Computed values

Formula & Space group & System & Functional & Result \\
\hline
Ti5Se4 & I4/m, No. 87 & S atom occupying a Se lattice site (SSe), 1 of 12 replaced & r²SCAN+SOC & density of states within about 0.4 eV of the Fermi level 0.742 states/eV per atom \\
MgCd5S6 & R3, No. 146 & Cu atom occupying a Cd lattice site (CuCd) (site 3 of 3), 1 of 20 replaced & r²SCAN & net spin moment of the cell 1 μB; largest spin moment on one atom 0.455 μB \\
HfZr2N3 & P-6m2, No. 187 & neutral N self-interstitial (N_i), pure-element reservoirs, 48-atom supercell & r²SCAN & formation energy 2.80 eV \\
CaGa2Sn & P4/mmm, No. 123 & - & AM05 & density of states within about 0.4 eV of the Fermi level 0.473 states/eV per atom \\